Ti4MoAl3 in I4/mmm / PET-OMAD-S (machine-learned potential) / volume: 15.6 A^3/atom
Br4Cl2RuTl2 in C2/m / PBEsol / volume: 27.0 A^3/atom
ClCs2HO in P21/m / HSE06 / volume: 29.5 A^3/atom
Co2Ni4Pt3 in C2/m / PBEsol / volume: 12.1 A^3/atom